| Compound | Symmetry | Case | Method | Remark | Result |
|---|---|---|---|---|---|
| HfO2 | Pca21 | Y on Hf's site, net spin 1 μB at charge 0 and 0 μB at charge -1 | DD-r2SCAN | the same atoms are lower as another defect; the host itself traps this carrier about as well | acceptor ionization energy (0/1-) 1.00 eV; E<sub>c</sub> − ε(0/1-) 5.88 eV |
| 4H-SiC | - | boron interstitial defect (B<sub>i</sub>), total magnetic moment 1 μB for q = +2 and 0 μB for q = +1 | r2SCAN meta-GGA | this method missed its lab check | ε(2+/1+) − E<sub>v</sub> 1.11 eV; E<sub>c</sub> − ε(2+/1+) 1.49 eV |
| alpha-Si<sub>3</sub>N<sub>4</sub> | - | lanthanum atom occupying a silicon lattice site (La<sub>Si</sub>), at the 6c position, 4 × N at ⟨d⟩ = 1.74 Å | G₀W₀@r2SCAN + r2SCAN relaxation energies | less sure for a partly filled d or f shell; a charge may not be stable; an unsure finite-size correction; the carriers may be the host's own; the host's gap may be too narrow; not converged with the cell's size; not checked against measurements | ε(3+/2+) − E<sub>v</sub> 0.40 eV |
| InGaZnO<sub>4</sub> | #10 | silicon–oxygen defect pair (Si<sub>Ga</sub>–O<sub>i</sub>), ordered cation arrangement, most stable geometry at each charge q | DD-r2SCAN | the pair may not be bound; not checked against measurements | ε(2+/1+) − E<sub>v</sub> 0.82 eV; pressure dependence of the (+2/+1) level above E<sub>V</sub>, d(E<sub>T</sub> − E<sub>V</sub>)/dP -31 meV/GPa; rate of change with pressure of E<sub>C</sub> − E<sub>T</sub> for the (+2/+1) level 54 meV/GPa |
| m-ZrO<sub>2</sub> | - | cobalt interstitial defect (Co<sub>i</sub>) | HSE06 hybrid DFT | a lower state may be missing; less sure for a partly filled d or f shell; the host's gap may be too narrow; this method missed its lab check | ε(3+/2+) − E<sub>v</sub> 1.26 eV; E<sub>c</sub> − ε(3+/2+) 4.01 eV; ε(2+/1+) − E<sub>v</sub> 3.10 eV; E<sub>c</sub> − ε(2+/1+) 2.17 eV; ε(1+/0) − E<sub>v</sub> 4.43 eV; donor ionization energy (1+/0) 0.84 eV |